Calculated properties

## Ti2TaGe6 (No. 21), (001)-oriented surface, film thickness 13.5 Å
GGA-PBEsol results
electronic density of states near the Fermi level (within about 0.2 eV): 0.683 states/eV per atom

## SrPuO4 (R-3m), Ta substituting for Pu, 25% Ta
GGA-PBEsol results
c lattice constant: 18.02 Å
mean dopant–neighbour distance over the 2 closest atoms: 1.933 Å
volumetric strain based on volume per atom: 0.409 %

## CsLiZrF6 (No. 149), neutral lithium interstitial, 27-atom simulation cell
GGA-PBEsol results
remark: doubtful: two programs disagree under PBEsol
maximum atom-resolved spin moment: 0.553 Bohr magnetons

## MoSeTe (No. 58)
rVV10 results
harmonic mean of the directional hole effective masses: 1.243 m₀
polycrystalline shear modulus in the Voigt-Reuss-Hill approximation: 27.15 GPa
Hill Young's modulus E_H: 67.46 GPa
Poisson's ratio from the Hill-averaged bulk and shear moduli: 0.243

## CsRbK4O2Cl2 (P4/m)
MACE-MPA-0+D3(BJ) (machine-learned potential) results
ΔH_f: -1.58 eV atom⁻¹

## ordered InAs0.875Sb0.125 (No. 115)
HSE results
computed widest gap in the density of states around E_F: 0.274 eV
computed HOMO-LUMO energy gap ΔE_HL: 0.274 eV

## ordered In0.5Ga0.5P0.75As0.25 (No. 156), neutral indium-on-phosphorus antisite (site 5 of 6), 48-atom simulation cell
WC results
computed HOMO-LUMO energy gap ΔE_HL: 0.000 eV

## Nb3WSeTe7 (Cm), neutral Te interstitial, 36-atom cell
r2SCAN+rVV10 results
electronic density of states near the Fermi level (within about 0.4 eV): 0.568 states/eV per atom

## Rb4OBr2 (No. 139), (100)-oriented surface, film thickness 8.1 Å
PBEsol+D3 results
E_vac − E_VBM: 1.86 eV

## In3Au3PdSn2 (No. 156), neutral indium-site vacancy (6-fold site), 36-atom supercell, referenced to the pure elements
vdW-DF-C09 results
remark: doubtful: it includes the strain energy of another functional's geometry
formation energy E_f: 1.10 eV

## Pd5Se (No. 2)
r²SCAN results
a-axis length: 4.381 Å
lattice parameter b: 5.098 Å
c lattice constant: 5.335 Å
ρ: 11.00 g/cm^3
mean nearest-neighbour (NN) spacing: 2.549 Å
mean interatomic distance between selenium and its 8 nearest neighbouring atoms: 2.597 Å

## BaBiSe3 (No. 2), neutral selenium-site vacancy (4-fold site), 30-atom simulation cell
r²SCAN results
average nearest-neighbor outward relaxation at the defect site: -1.164 Å
largest displacement magnitude among host-lattice atoms: 1.164 Å